At the DFT (r2SCAN) level, LaMgIrO6 in P312, trigonal shows a lanthanum 5d occupation number per atom of 1.0, an occupied La 5d band centre relative to EF of -3.26 eV, a lanthanum 4f occupation number per atom of 0.2, an occupied La 4f band centre relative to EF of -2.19 eV, an iridium 5d occupation number per atom of 5.8 and an occupied Ir 5d band centre relative to EF of -5.73 eV.
According to DFT (r2SCAN), Sr2SiO4 in P2_1/m, monoclinic has a silicon 3p occupation number per atom of 0.9, an occupied Si 3p band centre relative to the VBM of -3.31 eV, an oxygen 2p occupation number per atom of 5.2 and an occupied O 2p band centre relative to the VBM of -1.76 eV.
According to DFT (r2SCAN), BaCu6As4 in I4/mmm, tetragonal has a barium 5p occupation number per atom of 6.0, an occupied Ba 5p band centre relative to EF of -13.68 eV, a copper 3d occupation number per atom of 9.7, an occupied Cu 3d band centre relative to EF of -3.09 eV, an arsenic 4s occupation number per atom of 1.7 and an occupied As 4s band centre relative to EF of -11.36 eV.
At the r2SCAN+rVV10 level, RbY2CuTe4 in Cmcm, orthorhombic shows a rubidium 4p occupation number per atom of 6.0, an occupied Rb 4p band centre relative to the VBM of -11.28 eV, an yttrium 4d occupation number per atom of 1.9, a copper 3d occupation number per atom of 9.8, an occupied Cu 3d band centre relative to the VBM of -2.15 eV and a tellurium 5s occupation number per atom of 1.7.
According to DFT (r2SCAN), PdAu2Zn in P4/mmm, tetragonal has a palladium 4d occupation number per atom of 9.5, an occupied Pd 4d band centre relative to EF of -2.77 eV, a gold 5d occupation number per atom of 9.7, an occupied Au 5d band centre relative to EF of -4.75 eV, a zinc 3d occupation number per atom of 10 and an occupied Zn 3d band centre relative to EF of -7.57 eV.
At the DFT (r2SCAN) level, Sr4ZnGa in P-1, triclinic shows a zinc 3d occupation number per atom of 10, an occupied Zn 3d band centre relative to EF of -7.23 eV, a gallium 4s occupation number per atom of 1.7, an occupied Ga 4s band centre relative to EF of -5.66 eV, a gallium 4p occupation number per atom of 3.6 and an occupied Ga 4p band centre relative to EF of -0.92 eV.
At the DFT (r2SCAN) level, Hf5NbRh4 in P4/mmm, tetragonal shows a hafnium 5d occupation number per atom of 2.9, an occupied Hf 5d band centre relative to EF of -2.83 eV, a niobium 4d occupation number per atom of 4.4, an occupied Nb 4d band centre relative to EF of -1.58 eV, a rhodium 4d occupation number per atom of 8.3 and an occupied Rh 4d band centre relative to EF of -3.38 eV.
At the DFT (r2SCAN) level, Hf3Ge in P4_2/n, tetragonal shows a hafnium 5d occupation number per atom of 3.0, an occupied Hf 5d band centre relative to EF of -1.59 eV, a germanium 4s occupation number per atom of 1.3, an occupied Ge 4s band centre relative to EF of -9.26 eV, a germanium 4p occupation number per atom of 3.1 and an occupied Ge 4p band centre relative to EF of -3.12 eV.
According to r2SCAN+rVV10, HgCdTe2 in I-42d, tetragonal has a mercury 5d occupation number per atom of 10, an occupied Hg 5d band centre relative to the VBM of -6.82 eV, a cadmium 4d occupation number per atom of 10, an occupied Cd 4d band centre relative to the VBM of -8.52 eV, a tellurium 5s occupation number per atom of 1.9 and an occupied Te 5s band centre relative to the VBM of -11.10 eV.
At the DFT (r2SCAN) level, SrLaIn in P63/mmc shows an indium 5p occupation number per atom of 2.8 and an occupied In 5p band centre relative to EF of -1.17 eV.
At the r2SCAN+rVV10 level, Ni3MnSe8 in R-3m, rhombohedral shows a nickel 3d occupation number per atom of 8.6, an occupied Ni 3d band centre relative to EF of -2.94 eV, a manganese 3d occupation number per atom of 5.3, an occupied Mn 3d band centre relative to EF of -3.53 eV, a selenium 4p occupation number per atom of 4.4 and an occupied Se 4p band centre relative to EF of -3.49 eV.
According to r2SCAN+rVV10, BaAg2GeSe2S2 in C2, monoclinic has a germanium 4p occupation number per atom of 2.2, a selenium 4p occupation number per atom of 4.8, an occupied Se 4p band centre relative to the VBM of -3.42 eV, a sulfur 3p occupation number per atom of 4.9 and an occupied S 3p band centre relative to the VBM of -3.80 eV.